DFT results

PbSe2Zn in P-6m2 / hybrid DFT (HSE06) (remark: doubtful: the step to a band edge, which was taken from another method's bands, may not hold here) / theoretical band-gap energy: 0.6 eV
GeSb4SnTe8, 2D sheet, uniaxially strained in-plane by -1.6%, normal to a shortest lattice vector / hybrid DFT (HSE06) / theoretical direct gap Eg,dir: 0.531 eV
As2Ga3Sb in I-4m2 / DFT-PBE / formation energy per atom: -0.3 eV per atom
ordered NiGe0.25Si0.75 in R3, -1.2% strain applied along the [1-100] axis / MACE-MPA-0 (machine-learned potential) / total energy per atom referenced to zero strain: 0.922 meV per atom / longitudinal stress in uniaxial tension (+) or compression (−): -2.144 GPa
rock-salt calcium sulphide, pressure: 1.5 GPa / GW (G₀W₀@LDA) / theoretical band-gap energy: 4.1 eV [measured: CaS (Fm-3m) at ambient pressure: band gap = 4.4 eV]
CuGeSeTe in P4/mmm / PET-OMat-S (machine-learned potential) / elastic stiffness constant C44: 20.02 GPa / Poisson's ratio (Voigt–Reuss–Hill average): 0.315 / longitudinal sound velocity vl (polycrystalline): 3.913 km/s / speed of sound (shear waves, polycrystal): 2.034 km/s / ΘD (elastic): 243.5 K
BaO6PbTi2 in Amm2, [001] axis strained by +1.6%, remaining dimensions unchanged / DFT-PBEsol (remark: doubtful) / harmonic mean of the directional hole effective masses: 1.275 m₀
CdZnS2 in P3m1, -1.2% biaxial strain in the (0001) plane / DFT-PBEsol / volume per atom: 22 Å^3/atom
CdIn in Pmmn, biaxially strained by -1.5% in the (001) plane / DFT-PBEsol / cell parameter a: 3.173 Å / unit cell dimension b: 4.338 Å / c-axis lattice parameter: 6.629 Å / volumetric mass density: 8.270 g/cm3 / mean nearest-neighbour distance: 3.124 Å / shortest In–neighbor distance in the first coordination shell: 3.168 Å
B4Co3LaO12 in R32 / DFT (LDA) / theoretical band-gap energy: 0.6 eV
HfLa4O12Zr2 in R-3 / PBE0@PBE / theoretical band-gap energy: 6.7 eV
CSi2Sn in R3m / rev-vdW-DF2 / formation energy per atom: 0.2 eV per atom
Ga3In2PSb4 in R3m / PET-OMat-S (machine-learned potential) / volume per atom: 31 Å^3/atom
Na2TaNbO6 in P4/mmm / MACE-MPA-0 (machine-learned potential) / lowest Γ-point phonon frequency excluding acoustic modes (imaginary reported as negative): -150.6 cm⁻¹
AgNi2Sn in Fm-3m, biaxially strained by +2.4% in the (111) plane / optB88-vdW (remark: doubtful: it includes the strain energy of another functional's geometry) / total energy per atom referenced to zero strain: 3.156 meV per atom
ordered MoS0.5Se1.5 in Pmn2_1, biaxially strained by -2.4% in the (001) plane / GFN1-xTB (tight binding) (remark: doubtful: it relaxed to a cell whose proportions differ from the given one's by over 8%) / harmonic mean of the directional hole effective masses: 1.526 m₀ / total energy per atom referenced to zero strain: 11.75 meV per atom / average in-plane normal stress (+ tensile, − compressive): -4.154 GPa